Calculated properties

LuCuO2 in #194, biaxial ε∥ = -1%, (10-10) plane
functional: optB88-vdW
average volume per atom: 15 Å³ per atom

Sr6SnO8 in #225
functional: DFT (PBEsol)
ε(0): 14